1. NH2/NH-terminated amorphous Si3N4 (4.3 NH2/nm², 4.3 NH/nm²), reaction [C4H11N]* + HfCl4 → [C4H11N]·HfCl4* at a full inhibitor layer of butylamine (bound by BuNH2 → C4H11N*; 1.7 per nm²), 1.16 nm² cell: ωB97M-V//r2SCAN+rVV10 (remark: not checked against measurements; an unconfirmed saddle; its edge-sharing tetrahedra may be unusually reactive; one patch of a glass that a learned potential made; the reference layer relaxed to a lower form; the slab has a lower form) transition-state energy (relative to the separated reactants) -0.95 eV, activation barrier (from the adsorbed state) 1.64 eV
2. bare Ru(0001), reaction [C6H5N]H* + Hf(NMe2)4 → [C6H5N]Hf(NMe2)3* + HNMe2 (Hf(NMe2)4 = tetrakis(dimethylamido)hafnium) at a full inhibitor layer of aniline (bound by aniline → C6H6N* + ½ H2; 1.9 per nm²), 1.57 nm² cell: rev-vdW-DF2//r2SCAN+rVV10 (remark: not checked against measurements) transition-state energy (relative to the separated reactants) -0.28 eV, activation barrier (from the adsorbed state) 0.60 eV, reaction energy (from the separated reactants to the adsorbed products) -1.30 eV, reaction energy (from the separated reactants to the separated products) -0.74 eV
3. a-SiO2 (4.1 OH/nm²), reaction O-H* + Ru(chd)(CO)3 → O-Ru(CO)3(chd·H)* (Ru(chd)(CO)3 = tricarbonyl(1,3-cyclohexadiene)ruthenium) at a full inhibitor layer of (dimethylamino)trimethylsilane (bound by SiMe3(NMe2) + H* → SiC3H9* + C2H7N; 2.8 per nm²), 1.45 nm² cell: r2SCAN+rVV10 (remark: not checked against measurements; from a constrained structure, not a true saddle; one patch of a glass that a learned potential made; the slab has a lower form) transition-state energy (relative to the separated reactants) 4.10 eV, activation barrier (from the adsorbed state) 4.65 eV, shift of the transition-state energy by the inhibitor (inhibited less uninhibited surface, each at its best site) 4.18 eV
4. a-Al2O3 (7.2 OH/nm²), reaction O-H* + Hf(NMe2)4 → O-Hf(NMe2)3* + HNMe2 (Hf(NMe2)4 = tetrakis(dimethylamido)hafnium) at a full inhibitor layer of ethanol (bound by EtOH + OH* → C2H5O* + H2O; 5.4 per nm²), 1.11 nm² cell: HSE06-D3(BJ)//r2SCAN+rVV10 (remark: not checked against measurements; a surface atom is drawn up, over an unknown barrier; from a constrained structure, not a true saddle; one patch of a glass that a learned potential made; the slab has a lower form; the top may be a constrained point on the way into the layer) transition-state energy (relative to the separated reactants) 0.70 eV